crystal; space group; case; theory; remark; electron effective mass [m₀]
elemental sulfur; R-3, No. 148; under an applied pressure of 1.5 GPa; rev-vdW-DF2; -; 0.65
CaCl5Ti; C2/c, No. 15; -; r2SCAN; doubtful; 3.45
PbS3Zr; Pm-3m, No. 221; -; SCAN+rVV10; doubtful; 0.29
Cs2PbTe2; Ibam, No. 72; -; PBEsol; doubtful; 1.21